Calculated properties

## HfSn2S2Se4, neutral Se vacancy (next to 2 Hf and 1 Sn) in a sheet, 27-atom cell
r2SCAN+rVV10 results
electron affinity χ: 5.31 eV

## V3Se4 (space group C2/m), (010) surface, 6.7 Å film
r²SCAN results
remark: not the ground state; doubtful
electron affinity χ: 4.99 eV

## (0 1 0)-oriented Mg₂ZnO₃ surface (space group Cmmm), 19.1 Å film
r2SCAN+rVV10 results
electron affinity χ: 2.33 eV

## CaPb₂Te₃, slab model of the (010) surface, about 10 Å thick
HISS results
electron affinity χ: 3.26 eV

## (0 1 0)-oriented Y₄N₂S₂Se surface (space group C2/m), 5.7 Å film
GGA-PBEsol results
electron affinity χ: 3.22 eV

## Y₂GeCl₂ (space group R3̄m), 2D sheet, 3 layers
r2SCAN+D3(BJ) results
electron affinity χ: 4.08 eV

## Ba₂HoTaO₆ (barium holmium tantalate) (space group I4/m), (1 0 0) face, 5.9 Å film
GGA-PBEsol results
electron affinity χ: 2.97 eV

## Cs2KRhCl6 (space group Fm-3m), (110) surface, 11.2 Å film
HISS+SOC results
electron affinity χ: 3.43 eV

## (1 0 0)-oriented MgCd₄O₅ surface (space group I4̄), 3.9 Å film
HSE03 results
electron affinity χ: 4.65 eV

## (1 0 0)-oriented Ga₄NPAs₂ surface (space group I4̄2m), 5.3 Å film
HISS results
electron affinity χ: 4.29 eV

## GdNbO₄ (gadolinium niobate) (space group C2/c), (0 1 0) face, 11.0 Å film
HISS results
electron affinity χ: 3.02 eV

## ZrP₂O₆F₂, Cl_F defect in a sheet, 1 in 6
HISS results
remark: doubtful
electron affinity χ: 2.60 eV

## (1 0 0)-oriented Ca₂HfO₄ surface (space group Pbam), 11.4 Å film
mTASK results
electron affinity χ: 0.65 eV

## CsBrF₆ (cesium hexafluorobromate) (space group R3̄m), (112̄0) face, 11.5 Å film
PBEsol+D3 results
electron affinity χ: 4.32 eV

## AgIn2SbTe2 (space group Cmc21), (100) surface, 13.7 Å film
GGA-PBEsol results
electron affinity χ: 4.08 eV

## (1 0 0)-oriented Ba₂CdB₂O₆ surface (space group C2/m), 4.2 Å film
r²SCAN results
electron affinity χ: 1.32 eV